## scission of a ring bond in cyclo[C(C)CCHCHCH]*, yielding CCHCHCHCC*, on Ir(111)
rev-vdW-DF2 results
C–C distance at the transition state (breaking bond): 1.96 Å
magnitude of the TS imaginary frequency with the slab atoms held fixed: 429 cm^-1
net QTAIM charge on the adsorbate in the transition state: -0.61 e
E$_{ZPE}$(TS) − E$_{ZPE}$(IS): -0.07 eV

## Cl-terminated Si(100)-(2×1) (one Cl per dimer atom), surface Cl atom (bonded to Si of the adsorbate; 2.8 Å above the adsorbate-free surface's top heavy atom) beside reacted SiH2I2 (split into ClH2ISi (with Cl from the slab, with no bond to the surface) and I (on Si)), coverage 0.85 per nm²
r2SCAN ΔSCF on r2SCAN+rVV10 geometries results
remark: its lab check passed, but had no case like this; other products may be lower
Cl 2p3/2 core-electron binding energy (CEBE) from the adsorbate-free substrate's vacuum level on a scale anchored to one measured line: 205.34 eV

## amorphous Al2O3 with 7.2 OH per nm², surface O atom (bonded to H and Al, and to Si of the adsorbate; 0.5 Å below the adsorbate-free surface's top heavy atom) beside intact adsorbed SiBr4, coverage 0.90 per nm²
HSE06 ΔSCF on r2SCAN+rVV10 geometries results
remark: its lab check passed, but had no case like this; one small patch, and a learned potential made the glass; the surface is metastable, as it has a lower form; at best metastable, as a reacted form is lower
O 1s core-electron binding energy (CEBE) from the adsorbate-free substrate's vacuum level on a scale anchored to one measured line: 538.30 eV
ΔBE(O 1s) vs. the substrate peak: 2.30 eV

## initially bare Mo(100), after adsorbing 10.1 F per nm², removal of one surface atom as MoF4(g), 0.79 nm² cell
r2SCAN+rVV10 results
remark: not checked against measurements; an upper bound; r2SCAN+rVV10's magnetism here may be an artefact
removal energy at the easiest site found, with any ligands taken from the surface: 6.95 eV

## wurtzite ZnO, (0001) film at -3% biaxial strain, lowest unconstrained path found for polarization reversal in 48 formula units
PBEsol results
remark: not checked against measurements
energy barrier for polarization reversal: 74.5 meV per formula unit

## tetragonal (P42/nmc) ZrO2 with Ga on 6.25% of the cation sites and compensating vacancies on 1.56% of the O sites, clamped to the polar phase's (111) plane at +1% biaxial strain, in its own lowest orientation, one quasi-random Zr30Ga2O63 cell
r2SCAN+rVV10 results
effective CN of Ga: 4.0
mean Ga bond length: 1.898 Å
effective CN of Zr: 6.4
mean Zr bond length: 2.144 Å
effective CN of O: 3.1
mean O bond length: 2.126 Å

## rutile-structured TiO$_2$ with 1 barium substituted for titanium and 2 interstitially incorporated hydrogen per 8 formula units, lowest arrangement found, stress-free, space group Cm, the ideal rutile cell's axes a ≤ b
LDA results
remark: not checked against measurements; the rutile cell is partly reconstructed; undoped rutile TiO2 comes out much too soft; includes local shifts around the defects
polar displacement parallel to a averaged over titanium sites: 0.011 Å
polar displacement parallel to b averaged over titanium sites: 0.022 Å
mean Ti polar displacement along the c axis: 0.000 Å
formal-charge ionic polarization: 5.1 μC/cm²

## O interstitial in amorphous In-Ga-Zn-O (In:Ga:Zn = 4:1:1), at a site where it rests at charge 0 as a peroxide ion, with O bonded to In at 2.10 Å, In at 2.37 Å, and O bonded to In at 2.23 Å, In at 2.28 Å
HSE06 results
remark: a learned potential made the glass; not checked against measurements, and a related check on crystals missed; a single hole may be bound too weakly; one site in one model; a lower form of another sort isn't counted
U_eff: -1.11 eV

## Ga dangling bond (backed by two As and one O) with Si in place of the Ga near the interface of Al2O3 on cation-terminated In0.5Ga0.5As(001), 0.4 Å into the In0.5Ga0.5As from interface 1, the upper cation-terminated (001) face of In0.5Ga0.5As against Al2O3
TASK results
remark: one site in one model; one charge is only metastable; the same calculation in HSE06 missed its lab check
0/-1 CTL relative to the In$_{0.5}$Ga$_{0.5}$As VBM: 2.24 eV

## (101) face of α-cristobalite (SiO$_2$) bearing 4.9 single silanols (≡Si–OH) per square nanometre, reaction O-H* + SiH2I2 → O-SiHI2* + H2 (first ligand exchange), 1.63 nm² cell
HSE06-D3(BJ)//r2SCAN+rVV10 with a CCSD(T) cluster correction results
remark: not checked against measurements
initial-state adsorption energy ΔE$_{ads}$ (negative if energetically favourable): -0.71 eV
energy of reaction ΔE$_r$ (reactants and products both separated): -1.40 eV
reaction energy from isolated reactants to adsorbed products (before desorption): -1.47 eV
energy change on desorption of the product molecule (adsorbed → gas): 0.06 eV

## Mg-doped Σ5 (001) twist grain boundary in fcc Rh, one solute atom per 0.72 nm²
r²SCAN results
remark: only its sign was checked against measurements
ΔW$_{sep}$ per solute atom (Rice-Wang), solute at the most stable site of either fracture surface, negative for embrittlement: -0.37 eV
solute-induced change in work of separation, with the solute at its most stable site on either fracture surface: -0.08 J m-2

## the gas-phase ligand exchange Al(CH3)2Cl + SiH3N(CH3)2 → Al(N(CH3)2)(CH3)Cl + SiH3CH3
ωB97X-D3(BJ) results
length of the reacting Al–C bond in the first reactant: 1.94 Å
Mayer bond order of the first reactant's reacting aluminum–carbon bond: 1.10
atomic charge of Al in the first reactant from Hirshfeld population analysis: 0.58 e
d(Si–N) of the reacting bond in the second reactant: 1.72 Å
Mayer bond order (MBO) of the reactive Si–N bond in the second reactant: 1.11
Hirshfeld partial charge on the Si atom of the second reactant: 0.34 e